{"formula": "Mg2YAu2", "sg": "I4/mmm, tetragonal", "xc": "DFT-HSE06", "min. optical phonon freq. at Γ (imag. as negative) [cm⁻¹]": 67.25}
{"formula": "MgZn4S4Te", "sg": "R3m", "xc": "DFT-r2SCAN", "E_f [eV atom⁻¹]": -0.99}
{"formula": "ScZrRuCu", "sg": "Imm2, orthorhombic", "xc": "DFT-HSE06", "volume [Å³ per atom]": 17.0}
{"formula": "ordered Ba0.5Sr0.5Ge2P2", "sg": "P2/m, monoclinic", "xc": "optB88-vdW", "remark": "doubtful: it includes the strain energy of another functional's geometry", "E_f [eV atom⁻¹]": -0.47}
{"formula": "BaSrRhNiO6", "sg": "F-43m", "xc": "AM05", "remark": "doubtful: the run may have ended in a false, metastable or unconverged electronic or spin state", "volume [Å³ per atom]": 11.9}
{"formula": "SrAu2AgGe", "sg": "Imm2, orthorhombic", "xc": "PET-MAD-S 1.6 (machine-learned potential)", "min. optical phonon freq. at Γ (imag. as negative) [cm⁻¹]": 32.36}
{"formula": "Mg2HgBe2S5", "sg": "I-4m2, tetragonal", "case": "at 1.5 GPa", "xc": "DFT-PBEsol", "static dielectric constant": 9.9}
{"formula": "CsNa2SbSe2S2", "sg": "Fmm2", "xc": "HSE06+BSE", "binding energy of the lowest Q = 0 exciton [eV]": 1.039, "photon energy of the first optically allowed exciton resonance [eV]": 2.368}